CTe2 in Pbcn, no. 60, (001) plane strained biaxially by +1.6%, remaining dimensions unchanged by HSEsol (remark: doubtful) → mean electron mass 0.77 electron masses